Simulation summary

amorphous Al70Si30 oxynitride with 32% N was studied in r2SCAN with HSE06's shift (remark: a learned potential made the glass), where its computed Tauc band gap equals 4.88 eV and its n at 633 nm equals 1.792.
Within r2SCAN with HSE06's shift, Ge0.43S0.57 glass (remark: a learned potential made the glass; this method failed a lab check: Tauc gap, between like materials) is found to have a computed Tauc band gap of 1.62 eV.
amorphous As31Se40Te29 was studied in r2SCAN with HSE06's shift (remark: a learned potential made the glass; this method failed a lab check: Tauc gap, between like materials), where its computed Tauc band gap equals 1.07 eV.
Ge0.23As0.07Se0.39S0.31 glass was studied in r2SCAN with HSE06's shift (remark: a learned potential made the glass; this method failed a lab check: Tauc gap, between like materials), where its computed Tauc band gap equals 2.04 eV.